Calculated properties

La$_6$PSb$_5$(010) surface [C2/m], 6.8 Å slab / r2SCAN / E$_{vac}$ − E$_F$: 3.7 eV
MgMo4Ir5 [P4/mmm], (110) surface, 7.8 Å film / HSE03 / E$_{vac}$ − E$_F$: 4.7 eV
Pd$_8$Ti(001) surface [I4/mmm], 3.9 Å slab / r2SCAN / E$_{vac}$ − E$_F$: 4.9 eV
NbWS2Te2, neutral W vacancy in a sheet, 36-atom cell / PBEsol / E$_{vac}$ − E$_F$: 5.0 eV
TiTaSi, (100) film, about 11 Å thick (on the ordered crystal's own axes), with Nb for the outermost Ti / PBEsol / E$_{vac}$ − E$_F$: 4.3 eV
Al$_2$MoZr$_3$N$_2$(11$\bar{2}$0) surface [P3m1], 4.8 Å slab / r2SCAN / E$_{vac}$ − E$_F$: 3.4 eV
Al$_3$Ru$_6$NbTi$_2$(10$\bar{1}$0) surface [P$\bar{3}$m1], 11.1 Å slab / rev-vdW-DF2 / E$_{vac}$ − E$_F$: 4.4 eV
PtRuP, slab model of the (110) surface, ~8 Å thick / PBEsol / E$_{vac}$ − E$_F$: 4.9 eV
Zr2GaC [R-3m], (11-20) surface, 6.6 Å film / PBEsol / E$_{vac}$ − E$_F$: 3.1 eV
Ga$_2$PtLa(100) surface [Cmcm], 8.7 Å slab / HSE06 / E$_{vac}$ − E$_F$: 3.6 eV
In$_2$Pd$_2$Sc(0001) surface [P$\bar{3}$m1], 5.5 Å slab / PBEsol / E$_{vac}$ − E$_F$: 4.3 eV
PdSbF$_6$(001) surface [Fm$\bar{3}$m], 8.3 Å slab / PBEsol / E$_{vac}$ − E$_F$: 6.7 eV
AuPtTi, slab model of the (001) surface, with a thickness of about 8 Å, orientation given in the ordered crystal's own axes / r2SCAN / E$_{vac}$ − E$_F$: 5.1 eV
GaAlGe [F-43m], (110) surface, 11.0 Å film / rSCAN / E$_{vac}$ − E$_F$: 4.5 eV
TlCdLi$_2$(110) surface [F$\bar{4}$3m], 7.1 Å slab / PBEsol / E$_{vac}$ − E$_F$: 4.0 eV
NiPd$_2$F$_8$(100) surface [C2/m], 4.5 Å slab / HISS (remark: not the ground state; doubtful: this k-mesh is coarse for a metal) / E$_{vac}$ − E$_F$: 8.4 eV